Task: estimate the PET-OMat-S (machine-learned potential) result for HfAl₂Mn₃ intermetallic [No. 123] (remark: doubtful: it relaxed to a cell whose proportions differ from the given one's by over 8%).
Answer: lowest optical phonon at the zone centre (negative if imaginary) 112.5 cm⁻¹

Task: estimate the PBEsol result for the lanthanum copper telluride LaCuTe [No. 187].
Answer: lowest optical phonon at the zone centre (negative if imaginary) -41.33 cm⁻¹

Q: What does PET-OMat-S (machine-learned potential) give for GaAl6P7 [R3m]?
A: The lowest optical phonon at the zone centre (negative if imaginary) is 52.29 cm⁻¹, the mean lattice thermal conductivity at 300 K is 47.62 W/(m K), the lattice thermal conductivity across the c axis at 300 K is 55.82 W/(m K), the lattice thermal conductivity along the c axis at 300 K is 31.21 W/(m K) and the mean lattice thermal conductivity at 300 K with a single isotope of each element is 48.08 W/(m K).

Q: What does PET-OMAD-S (machine-learned potential) give for Ca₆SSe₃Te₂ [No. 12]?
A: The lowest optical phonon at the zone centre (negative if imaginary) is 58.37 cm⁻¹, the mean lattice thermal conductivity at 300 K is 4.636 W/(m K) and the mean lattice thermal conductivity at 300 K with a single isotope of each element is 4.726 W/(m K).

Q: What does r2SCAN give for La₂Rh intermetallic [No. 166] (under biaxial strain of -2.4% in the (0001) plane)?
A: The lowest optical phonon at the zone centre (negative if imaginary) is 60.13 cm⁻¹.

Q: What does PBEsol give for the yttrium telluride Y₂Te₃ [No. 70]?
A: The lowest optical phonon at the zone centre (negative if imaginary) is 33.98 cm⁻¹.

Task: estimate the optPBE-vdW result for KHBr₂ [No. 166] (with the lattice vectors of KHCl₂).
Answer: lowest optical phonon at the zone centre (negative if imaginary) 75.59 cm⁻¹

Q: What does r2SCAN give for Na₂ScSbS₄ [No. 10] (with the lattice vectors of Na₂ScSbSe₄)?
A: The lowest optical phonon at the zone centre (negative if imaginary) is -57.12 cm⁻¹, the mean electronic relative permittivity is 6.860 and the long-wavelength refractive index (mean over directions) is 2.619.

Task: estimate the r2SCAN result for the magnesium mercury selenide MgHgSe₂ [No. 115] (under biaxial strain of +3.6% in the (001) plane, other dimensions fixed).
Answer: lowest optical phonon at the zone centre (negative if imaginary) 43.11 cm⁻¹

Task: estimate the HISS result for AlNi₂ intermetallic [No. 139].
Answer: lowest optical phonon at the zone centre (negative if imaginary) 202.8 cm⁻¹

Q: What does Stillinger-Weber (force field) give for HgZnSeS [No. 9] (+2.4% axial strain along [010] at fixed cross-section)?
A: The lowest optical phonon at the zone centre (negative if imaginary) is 77.31 cm⁻¹.

Task: estimate the PET-OMat-S+D3(BJ) (machine-learned potential) result for the beryllium zinc sulfide BeZn₃S₄ [No. 121].
Answer: lowest optical phonon at the zone centre (negative if imaginary) 98.46 cm⁻¹, mean lattice thermal conductivity at 300 K 18.63 W/(m K), lattice thermal conductivity across the c axis at 300 K 19.03 W/(m K), lattice thermal conductivity along the c axis at 300 K 17.83 W/(m K) and mean lattice thermal conductivity at 300 K with a single isotope of each element 19.92 W/(m K)